DFT results

Ag (Fm-3m), (111) surface, 12.0 Å film / DFT (PBE) / surface formation energy 0.72 J m-2; vs observed: Ag (Fm-3m): mean surface energy = 1.14 J/m²
(0001) trigonal CoNi2 surface (P-3m1), 6.0 Å thick film / r2SCAN meta-GGA (remark: doubtful: it includes the strain energy of another functional's geometry) / surface formation energy 1.93 J m-2
(001) orthorhombic CoPt surface (Pmma), 4.6 Å thick film / MEAM (force field) / surface formation energy 1.96 J m-2
Cu2Sb-type MnAlGe (P4/nmm), (100) surface, 7.7 Å film / rVV10 (remark: doubtful: it includes the strain energy of another functional's geometry) / surface formation energy 1.49 J m-2